Calculated properties

1. Σ5 (310)[001] symmetric tilt coincidence-site-lattice boundary in CsCl-type RhAl with Al occupying the Rh site, boundary-plane supercell of 0.84 nm² containing one antisite atom: r2SCAN (remark: not checked against measurements) segregation energy from a substitutional site in bulk RhAl (negative if bound) (most stable site) -2.02 eV